Simulation summary

Formula, Space group, Functional, Remark, Energy of mixing from Ca2GeO4 and Ca2PbO4 in the I4/mmm structure [meV/atom]
Ca4PbGeO8, Cmmm, B1WC, doubtful: it includes the strain energy of another functional's geometry, 13.87